Relaxed structures from a DFT study of Ga on In's site next to N on O's site in In2O3 (Ia-3)

They can include metastable forms, forms that only their symmetry keeps from distorting, and reference structures, such as a clean host or a free molecule. Many lattices were held, and may come from another functional. Learned potentials proposed many of the starting structures, and made any amorphous part.

A supercell with the defect (1 Ga, 31 In, 1 N and 47 O atoms, charge +2, net moment 1 μB), relaxed in r2SCAN:
80
Lattice="0 10.157 0 0 0 -10.157 -10.157 0 0" pbc="T T T"
In -10.155 5.075 -10.153
In -4.99 0.015 -10.095
In 0.001 0.027 -10.145
In -2.519 2.231 -10.125
In -5.084 5.108 -10.112
In -2.517 7.271 -10.142
In -7.654 7.953 -10.146
O -6.494 1.332 -9.16
O -3.665 3.744 -9.164
O -8.734 6.416 -9.205
O -1.409 8.83 -9.204
O -6.061 8.741 -8.914
O -0.976 1.426 -8.812
O -9.188 3.64 -8.83
O -4.113 6.523 -8.814
O -8.819 9.188 -8.752
O -3.732 0.996 -8.681
O -6.428 4.102 -8.723
O -1.341 6.043 -8.731
In -0.011 7.612 -7.968
In -5.095 2.537 -7.922
In -7.969 5.095 -7.634
In -2.889 5.077 -7.614
In -2.206 10.148 -7.608
In -7.289 10.15 -7.617
In -0.045 2.567 -7.292
In -5.086 7.605 -7.283
O -8.849 0.987 -6.537
O -1.365 4.106 -6.494
O -6.428 6.032 -6.495
O -3.766 9.177 -6.505
O -4.131 3.623 -6.396
O -9.191 6.524 -6.424
O -0.98 8.728 -6.437
O -6.08 1.381 -6.286
O -8.758 3.783 -6.068
O -3.659 6.397 -6.052
O -6.524 8.794 -6.077
O -1.45 1.335 -6.027
In -7.693 2.255 -5.172
In -2.559 2.863 -5.069
In -5.085 5.044 -5.099
In -0.021 5.099 -5.096
In -7.632 7.277 -5.068
In -2.518 7.936 -5.111
In -0.019 10.147 -5.122
In -5.098 10.06 -5.016
O -3.778 1.337 -4.059
O -1.411 6.422 -4.107
O -8.754 8.87 -4.093
O -6.484 3.536 -4.032
O -0.951 3.632 -3.752
O -4.028 8.665 -3.751
O -9.101 1.407 -3.742
O -3.706 4.14 -3.655
O -8.803 6.051 -3.66
O -6.037 6.422 -3.749
O -1.32 9.21 -3.651
N -6.47 0.051 -2.913
In -10.146 7.624 -2.898
In -4.959 2.642 -2.777
Ga -8.365 0.055 -2.592
In -7.279 5.079 -2.53
In -2.144 5.088 -2.54
In -2.871 10.141 -2.524
In -4.944 7.505 -2.259
In 0 2.567 -2.195
O -6.108 9.411 -1.858
O -1.327 0.981 -1.431
O -8.799 4.103 -1.419
O -3.69 6 -1.394
O -9.048 8.83 -1.421
O -4.087 1.435 -1.293
O -6.036 3.716 -1.309
O -0.921 6.544 -1.335
O -8.72 1.302 -1.051
O -1.415 3.754 -0.969
O -6.467 6.551 -1.009
O -3.656 8.799 -0.954
In -7.617 2.862 -0.004

A supercell with the defect (1 Ga, 31 In, 1 N and 47 O atoms, charge +2, net moment 1 μB), relaxed in HSE06:
80
Lattice="0 10.157 0 0 0 -10.157 -10.157 0 0" pbc="T T T"
In -10.152 5.077 -10.151
In -4.982 0.023 -10.091
In -0.002 0.03 -10.142
In -2.517 2.236 -10.125
In -5.08 5.112 -10.111
In -2.514 7.278 -10.143
In -7.658 7.947 -10.139
O -6.49 1.337 -9.155
O -3.661 3.749 -9.158
O -8.735 6.415 -9.195
O -1.408 8.833 -9.195
O -6.068 8.752 -8.92
O -0.986 1.429 -8.812
O -9.181 3.642 -8.83
O -4.108 6.528 -8.817
O -8.822 9.183 -8.753
O -3.733 1.004 -8.678
O -6.424 4.1 -8.724
O -1.339 6.05 -8.734
In -0.014 7.612 -7.962
In -5.095 2.54 -7.92
In -7.965 5.093 -7.632
In -2.883 5.078 -7.615
In -2.211 10.148 -7.606
In -7.294 10.153 -7.618
In -0.046 2.567 -7.297
In -5.088 7.606 -7.287
O -8.857 0.993 -6.537
O -1.364 4.099 -6.494
O -6.425 6.038 -6.495
O -3.771 9.169 -6.506
O -4.128 3.621 -6.395
O -9.187 6.52 -6.424
O -0.992 8.726 -6.435
O -6.095 1.373 -6.283
O -8.763 3.781 -6.073
O -3.657 6.395 -6.062
O -6.528 8.792 -6.084
O -1.455 1.332 -6.031
In -7.7 2.258 -5.174
In -2.559 2.86 -5.071
In -5.081 5.046 -5.103
In -0.02 5.097 -5.096
In -7.633 7.277 -5.07
In -2.521 7.93 -5.109
In -0.026 10.143 -5.123
In -5.1 10.053 -5.018
O -3.789 1.335 -4.052
O -1.408 6.418 -4.103
O -8.775 8.86 -4.096
O -6.479 3.53 -4.033
O -4.028 8.66 -3.755
O -9.098 1.397 -3.74
O -0.954 3.629 -3.75
O -3.7 4.139 -3.659
O -8.801 6.054 -3.663
O -6.039 6.412 -3.749
O -1.327 9.205 -3.651
N -6.479 0.015 -2.912
In -10.149 7.624 -2.9
In -4.95 2.658 -2.776
Ga -8.369 0.05 -2.591
In -7.279 5.08 -2.531
In -2.141 5.089 -2.538
In -2.872 10.143 -2.525
In -4.941 7.504 -2.261
In -10.155 2.567 -2.193
O -6.094 9.411 -1.867
O -1.327 0.986 -1.43
O -8.796 4.101 -1.418
O -3.686 6.008 -1.393
O -9.045 8.834 -1.418
O -4.081 1.446 -1.292
O -6.038 3.728 -1.311
O -0.921 6.545 -1.335
O -8.727 1.307 -1.046
O -1.409 3.757 -0.973
O -6.462 6.559 -1.01
O -3.651 8.807 -0.958
In -7.615 2.865 -0.004

A supercell with the defect (1 Ga, 31 In, 1 N and 47 O atoms, charge +2, net moment 1 μB), relaxed in PBEsol:
80
Lattice="0 10.157 0 0 0 -10.157 -10.157 0 0" pbc="T T T"
In -10.155 5.076 -10.153
In -10.155 0.029 -10.146
In -4.982 0.016 -10.085
In -2.519 2.231 -10.124
In -5.085 5.106 -10.111
In -2.515 7.27 -10.141
In -7.654 7.951 -10.143
O -6.49 1.333 -9.163
O -3.669 3.743 -9.16
O -8.736 6.417 -9.202
O -1.408 8.832 -9.2
O -6.064 8.746 -8.915
O -0.981 1.423 -8.811
O -9.186 3.642 -8.83
O -4.112 6.523 -8.813
O -8.82 9.186 -8.754
O -3.731 1.003 -8.676
O -6.431 4.1 -8.727
O -1.341 6.043 -8.732
In -0.013 7.613 -7.969
In -5.099 2.539 -7.92
In -7.971 5.095 -7.634
In -2.891 5.078 -7.613
In -2.209 10.147 -7.603
In -7.291 10.154 -7.619
In -0.05 2.569 -7.293
In -5.087 7.607 -7.281
O -8.855 0.991 -6.539
O -1.37 4.104 -6.489
O -6.429 6.033 -6.493
O -3.774 9.179 -6.494
O -4.13 3.624 -6.396
O -9.192 6.522 -6.426
O -0.986 8.729 -6.436
O -6.088 1.379 -6.291
O -8.767 3.783 -6.073
O -3.663 6.398 -6.053
O -6.53 8.791 -6.087
O -1.45 1.337 -6.029
In -7.698 2.257 -5.176
In -2.562 2.862 -5.067
In -5.087 5.043 -5.099
In -0.023 5.101 -5.096
In -7.634 7.277 -5.072
In -2.521 7.938 -5.111
In -0.022 10.148 -5.122
In -5.119 10.057 -4.999
O -3.776 1.333 -4.056
O -1.411 6.424 -4.104
O -8.757 8.87 -4.094
O -6.486 3.542 -4.038
O -0.955 3.634 -3.75
O -9.105 1.408 -3.744
O -3.712 4.135 -3.652
O -8.804 6.056 -3.664
O -6.04 6.422 -3.749
O -4.022 8.662 -3.746
O -1.321 9.208 -3.651
N -6.467 0.049 -2.929
In -10.145 7.628 -2.898
In -4.969 2.631 -2.783
Ga -8.356 0.063 -2.599
In -7.28 5.079 -2.534
In -2.143 5.086 -2.541
In -2.873 10.141 -2.523
In -4.932 7.494 -2.259
In -0.001 2.567 -2.193
O -6.07 9.429 -1.897
O -1.328 0.983 -1.428
O -8.799 4.105 -1.418
O -3.685 5.993 -1.386
O -9.037 8.837 -1.423
O -4.083 1.431 -1.291
O -6.041 3.718 -1.315
O -0.921 6.544 -1.336
O -8.722 1.307 -1.051
O -1.413 3.753 -0.97
O -6.46 6.555 -1.012
O -3.66 8.796 -0.953
In -7.618 2.864 -0.006

A supercell with the defect (1 Ga, 31 In, 1 N and 47 O atoms, charge +2, net moment 1 μB), relaxed in RPBE:
80
Lattice="0 10.157 0 0 0 -10.157 -10.157 0 0" pbc="T T T"
In -10.155 5.075 -10.153
In -7.654 7.957 -10.152
In -10.154 0.028 -10.149
In -4.986 0.011 -10.088
In -2.52 2.23 -10.124
In -5.088 5.105 -10.111
In -2.516 7.265 -10.14
O -6.501 1.322 -9.169
O -3.662 3.747 -9.164
O -8.722 6.411 -9.21
O -1.42 8.836 -9.208
O -6.059 8.728 -8.92
O -0.975 1.431 -8.816
O -9.189 3.63 -8.834
O -4.115 6.533 -8.817
O -3.736 0.997 -8.667
O -6.426 4.1 -8.714
O -1.335 6.036 -8.719
O -8.824 9.189 -8.747
In -0.011 7.612 -7.973
In -5.1 2.534 -7.92
In -7.972 5.095 -7.634
In -2.895 5.076 -7.611
In -2.205 10.146 -7.605
In -7.289 10.15 -7.62
In -0.05 2.57 -7.289
In -5.088 7.605 -7.279
O -8.856 0.985 -6.55
O -1.365 4.108 -6.497
O -6.424 6.028 -6.502
O -3.778 9.184 -6.508
O -4.134 3.611 -6.39
O -9.194 6.534 -6.42
O -0.976 8.719 -6.433
O -6.078 1.388 -6.284
O -8.754 3.789 -6.064
O -6.538 8.799 -6.079
O -1.459 1.33 -6.023
O -3.656 6.39 -6.045
In -7.696 2.248 -5.173
In -2.563 2.862 -5.062
In -5.091 5.036 -5.095
In -0.023 5.102 -5.095
In -7.632 7.275 -5.068
In -2.519 7.937 -5.116
In -0.017 10.147 -5.12
In -5.115 10.061 -5.004
O -3.763 1.327 -4.064
O -1.421 6.421 -4.105
O -8.73 8.881 -4.095
O -6.497 3.543 -4.036
O -0.951 3.624 -3.757
O -6.039 6.434 -3.754
O -4.028 8.655 -3.754
O -9.112 1.422 -3.748
O -8.81 6.05 -3.651
O -3.723 4.133 -3.638
O -1.312 9.211 -3.643
N -6.446 0.108 -2.929
In -10.142 7.629 -2.896
In -4.986 2.608 -2.788
Ga -8.344 0.069 -2.597
In -7.277 5.077 -2.533
In -2.145 5.084 -2.542
In -2.871 10.14 -2.525
In -4.938 7.499 -2.257
In 0.001 2.568 -2.193
O -6.101 9.44 -1.889
O -1.32 0.978 -1.441
O -8.805 4.109 -1.427
O -3.691 5.986 -1.393
O -9.041 8.828 -1.422
O -4.086 1.436 -1.286
O -6.039 3.701 -1.308
O -0.916 6.556 -1.327
O -8.702 1.3 -1.045
O -1.423 3.757 -0.966
O -6.469 6.548 -1.012
O -3.654 8.797 -0.953
In -7.618 2.863 -0.005
